Computed values

rhombohedral ordered PbS0.5Se0.5(11-20) surface (R-3m), d_slab = 8.6 Å by MS2 -> ionization energy 4.71 eV
ferroelectric orthorhombic HfO2(100) surface, d_slab = 7.9 Å by LDA -> ionization energy 7.28 eV
ordered InP0.5Sb0.5, slab model of the (11-20) surface, roughly 9 Å in thickness, a {110} face of the cubic parent, outermost antimony substituted with bismuth by PBE -> ionization energy 4.62 eV
Si3AsP2, freestanding sheet by HSE06 (remark: doubtful) -> ionization energy 5.96 eV
ZrNCl, Br atom occupying a Cl lattice site (Br(Cl)) in a sheet, 1 in every 8 substituted by PBEsol (remark: doubtful) -> ionization energy 6.44 eV
diamond-cubic Ge (Fd-3m), (110) surface, 10.2 Å film, hydrogen-capped by PBEsol -> ionization energy 4.37 eV
tetragonal BeLiAs(100) surface (P4/nmm), d_slab = 5.6 Å by PBE -> ionization energy 4.24 eV
monoclinic HfAgRbTe3(010) surface (P2_1/m), d_slab = 4.2 Å by LDA -> ionization energy 5.32 eV
Na2Se, slab model of the (110) surface, ca. 10 Å thick, outermost sodium exchanged for lithium by PBE -> ionization energy 5.25 eV
monoclinic ordered Bi2S0.5Se2.5 (Pm), freestanding sheet, 1L by PBE+D3(BJ) (remark: doubtful) -> ionization energy 5.93 eV
CuPt-ordered InP0.5As0.5(11-20) surface (R3m), d_slab = 6.3 Å by revPBE -> ionization energy 4.91 eV
InScYN3, slab model of the (010) surface, around 7 Å in thickness, indices relative to the ordered structure's axes, outermost Y exchanged for Lu by RPBE -> ionization energy 3.89 eV